First-principles data

NbGeO4 (Cmmm), 1 + 1 superlattice | LDA (VWN) | density of states within about 0.4 eV of the Fermi energy 0.213 states/eV per atom
WNi$_{2}$ (Cmcm) | MS-PBEl | density of states within about 0.4 eV of the Fermi energy 0.685 states/eV per atom
NbMo$_{2}$ (P-3m1) | OFR2 | density of states within about 0.4 eV of the Fermi energy 0.557 states/eV per atom
BaRh$_{3}$Pb$_{2}$ (P6/mmm) | DFT (r2SCAN) | density of states within about 0.4 eV of the Fermi energy 0.456 states/eV per atom
Ta2Zr2In2AlGa (P4mm), 2 + 2 superlattice | DFT (PBEsol) (remark: doubtful: differences from other cells or methods may come from unequal k-meshes, smearings or other settings) | density of states within about 0.4 eV of the Fermi energy 0.461 states/eV per atom
TaNb$_{3}$Co$_{4}$ (I4mm) | hybrid DFT (HSE06) | density of states within about 0.4 eV of the Fermi energy 0.770 states/eV per atom
TiFe$_{4}$Zn (F-43m) | DFT (PBEsol) (remark: doubtful) | density of states within about 0.4 eV of the Fermi energy 0.794 states/eV per atom | spin polarization near the Fermi level 1.78 % | highest spin moment of any atom 1.589 μ_B
TiPd$_{2}$Al (P6$_{3}$/mmc) | DFT-LDA | density of states within about 0.4 eV of the Fermi energy 0.690 states/eV per atom